When tungsten at the indium position in InGaZnO4 (indium gallium zinc oxide) in P2/m (Ga and Zn ordered in rows, charge +2, spin 1/2, on the In site with 6 O at a mean 2.19 Å, about Ci symmetry, nucleus: In with 6 O at 2.13 to 2.29 Å, 3.35 Å from the atom with the most spin, mean of 2 alike) is calculated with r2SCAN on HSE06 geometries (remark: sensitive to the k-mesh), the quadrupole coupling eQVzz/h of ¹¹⁵In is 156 MHz and the net spin on the atom (in its Voronoi cell) is 0.018 electrons.

We ran DD-PBE0 on HSE06 geometries on hafnium at the indium position complexed with zinc at the indium position in c-diindium trioxide (charge +1, spin 1/2, on the In site with 6 O at a mean 2.19 Å and the In site with 6 O at a mean 2.19 Å, about C1 symmetry, nucleus: In with 6 O at 2.12 to 2.43 Å, 2.43 Å from the atom with the most spin) (remark: a lower, rearranged state exists) and found that its quadrupole coupling eQVzz/h of ¹¹⁵In is -110 MHz and its net spin on the atom (in its Voronoi cell) is -0.004 electrons.